DFT results

Fe3VTa2 in R-3m, point defect Ta_V (q = 0), 24-atom supercell, elemental reference states; PET-OMat-S (machine-learned potential); E_f 0.71 eV
Ga4PAs2Sb in Amm2, neutral Ga vacancy (next to 2 As, 1 P and 1 Sb), 32-atom cell, from the pure elements; hybrid DFT (HSE06) (remark: doubtful: it includes the strain energy of another functional's geometry); E_f 3.21 eV
RuMg3 in I4/mmm, point defect Ru_Mg (q = 0) (site 2 of 3), supercell of 32 atoms, under ruthenium-rich conditions; PET-OMAD-S (machine-learned potential) (remark: doubtful: the cell isn't fully relaxed); E_f 0.94 eV
Al3Ti in R-3m, point defect Vac_Ti (q = 0), supercell of 36 atoms, under titanium-rich conditions; DFT (PBEsol); E_f 2.41 eV
Pt2S3Se, point defect S_Se (q = 0) in a sheet, 36-atom supercell, elemental reference states; r²SCAN+D3(BJ); E_f -0.15 eV
Zr2Mn2CGe2 in I4/mmm, point defect Vac_C (q = 0), 35-atom supercell, elemental reference states; DFT (r2SCAN); E_f 0.74 eV
Pd2TiHf3 in P4mm, point defect Vac_Pd (q = 0) (8-fold site), 24-atom supercell, elemental reference states; PET-MAD-S 1.6 (machine-learned potential); E_f 2.14 eV
Al3In5As8 in Pm, point defect Vac_As (q = 0) (site 8 of 8), 32-atom supercell, elemental reference states; hybrid DFT (HSE06) (remark: doubtful: it includes the strain energy of another functional's geometry); E_f 3.31 eV
CdPbS2 in P1, point defect Vac_S (q = 0) (site 6 of 6), 24-atom supercell, elemental reference states; DFT (LDA) (remark: doubtful: it includes the strain energy of another functional's geometry); E_f 2.36 eV
CdSnSe2 in P-1, neutral Sn vacancy (site 2 of 2), 24-atom cell, from the pure elements; DFT (r2SCAN); E_f 0.47 eV
Al2PtRu in P4/mmm, point defect Al_Ru (q = 0), 32-atom supercell, elemental reference states; DFT (r2SCAN); E_f 2.32 eV
TiNbWRu in Pmmm, neutral Ru-on-W antisite, 32-atom cell, from the pure elements; DFT (PBEsol); E_f -1.05 eV
CuZr4C2N in R-3m, point defect C_N (q = 0), 32-atom supercell, elemental reference states; PET-OMat-S (machine-learned potential); E_f 1.84 eV
TlK2Cl3 in Immm, point defect Vac_Cl (q = 0) (site 2 of 2), 30-atom supercell, elemental reference states; r²SCAN+rVV10; E_f 4.28 eV
Ga4In4Se7Te in P1, point defect Vac_Se (q = 0) (site 7 of 7), 32-atom supercell, elemental reference states; r²SCAN+D3(BJ); E_f 2.79 eV
PdTi10Sb5 in C2, point defect C_i (q = 0), 32-atom supercell, elemental reference states; DFT (r2SCAN); E_f 1.04 eV